Simulation summary

gas-phase reaction WOBr4 → WBr4 + O by a collision-limit estimate on ωB97M(2)//PBE0-D3(BJ) (remark: not checked against measurements) -> log₁₀ of the upper-bound high-pressure-limit rate coefficient in s⁻¹ at 200 °C -47.5, log₁₀ of the upper-bound high-pressure-limit rate coefficient in s⁻¹ at 300 °C -36.3, log₁₀ of the upper-bound high-pressure-limit rate coefficient in s⁻¹ at 400 °C -28.4